DFT results

DFT-PBEsol predicts that C2MgO6Rb2 (No. 166) has a calculated minimum direct energy gap of 4.151 eV.
HSE06@PBE predicts that GeO5Sb2 (No. 36) has a calculated minimum direct energy gap of 3.464 eV.